{"compound": "[Cd(C₆H₅O₇)(OH)(H₂O)]²⁻ anion in water", "system": "roughly trigonal bipyramidal, singlet, ligand bound by 1 alcohol OH and 2 carboxyl O, protonated at coordinated alcohol O; ligand, in any protonation state: citrate", "method": "B3LYP-D4/C-PCM with no outer waters", "minimum Cd–O_carboxyl bond distance [angstrom]": 2.245, "maximum bond length d(Cd–O) to the ligand's carboxyl oxygen [angstrom]": 2.349, "Cd–OH (ligand alcohol) bond distance [angstrom]": 2.305, "Cd–OOH distance [angstrom]": 2.099, "cadmium–water bond length [angstrom]": 2.511}